According to r2SCAN+rVV10, the etch step COF2(g) → COF (on 1 Al and 1 O) + F (on 1 Al) (COF2 breaking its C-F bond) on clean (1-102) face of α-phase Al2O3 (simulation box with 1.22 nm² in-plane area) (remark: charges from the smooth valence density) has a total Bader charge of the atoms that came from the gas (with the products adsorbed) of -0.34 e.